Simulation summary

r²SCAN+rVV10 gives the reaction O-SiHMe2* + H2O → O-SiMe2(OH)* + H2 (co-reactant's ligand exchange; following O-H* + SiH2Me2 → O-SiHMe2* + H2; the grafted Si is bonded to one O of the surface) on (101) surface of α-cristobalite SiO2 with 4.9 Q³ silanols per nm² (slab area 1.63 nm² per cell) a length of the new Si-O bond in the product of 1.66 Å and a length of the new H-O bond in the product of 0.98 Å.